First-principles data

* interstitial F at the coincidence interface of Al3Sc(111) with Si-terminated 3C-SiC(111), area per solute 1.16 nm², supercell with 4:13 surface cells, rotation angle 13.9°, in-plane strains in SiC of 4.1% and 4.1%: PBEsol (remark: not checked against measurements; an idealized interface, with no sites tried inside the SiC) segregation energy from an interstitial site in bulk Al3Sc (negative if bound) (most stable site) -0.83 eV